Within r2SCAN meta-GGA, the (011) surface of Ba2TaO3N [Cmcm] (ending in Ba2TaO3N over Ba2TaO3N, from the bulk band edges) is found to have an EA of 1.88 eV. Within r2SCAN meta-GGA, the (110) facet of ABW-type LiZnPO4·H2O (outermost layer a half layer of Li2H4, subsurface O, from the bulk band edges) is found to have an EA of 2.18 eV. Within r2SCAN meta-GGA, the (001) surface of Hf3SnO8 [P2] (ending in 2 O over 2 Hf, from the bulk band edges) is found to have an EA of 3.11 eV. The (210) facet of ordered Mg0.75Zn0.25O [#215] (outermost layer a half layer of Mg, subsurface 2 O, from the bulk band edges) was studied in r2SCAN meta-GGA, where its EA equals 2.22 eV. Within r²SCAN+rVV10, the (10-14) facet of TlTmS2 [#166] (outermost layer S, subsurface TlTm, from the bulk band edges) (remark: 4f levels left out) is found to have an EA of 2.83 eV. Within r2SCAN meta-GGA, the (100) facet of YGaF6 [#225] (outermost layer F, subsurface YGaF4, from the bulk band edges) is found to have an EA of 3.90 eV. The (010) surface of Ba3Ga4O9 [P-1] (ending in O over 2 Ga, from the bulk band edges) was studied in r2SCAN meta-GGA, where its EA equals 2.43 eV. Within r²SCAN+U, the (110) facet of A-phase vanadium(IV) oxide [#130] (outermost layer 2 O, subsurface VO, from the bulk band edges) is found to have an EA of 4.82 eV. Within r²SCAN+U, the (01-15) facet of ZnCr2SnO6 [#146] (outermost layer O, subsurface Zn, from the bulk band edges) is found to have an EA of 3.44 eV. The (010) facet of Sr2Sn(OH)8 [#14] (outermost layer H, subsurface O, from the bulk band edges) was studied in r2SCAN meta-GGA, where its EA equals 1.38 eV. Within HSE06 hybrid DFT, the (10-11) facet of rocksaline MgMoN2 (outermost layer Mg, subsurface Mo, from the bulk band edges) is found to have an EA of 2.09 eV. Within r²SCAN+U, the (001) surface of Sr2MnTeO6 [I4/m] (ending in half a plane of Sr over O, from the bulk band edges) is found to have an EA of 1.45 eV. The (11-20) facet of ordered ZnSe0.75S0.25 [#160] (outermost layer Zn4Se3S, subsurface Zn4Se3S, from the bulk band edges) was studied in r2SCAN meta-GGA, where its EA equals 4.02 eV. Within r²SCAN+U, the (101) facet of LiCaUF8 [#82] (outermost layer F, subsurface Li, from the bulk band edges) is found to have an EA of 6.47 eV. The (001) surface of KTb2CuS4 [Cmcm] (ending in KCuS over S, from the bulk band edges) was studied in HSE06 hybrid DFT (remark: 4f levels left out), where its EA equals 3.14 eV. The (100) facet of InSb3S6 [#11] (outermost layer Sb, subsurface S, from the bulk band edges) was studied in r²SCAN+rVV10, where its EA equals 3.83 eV.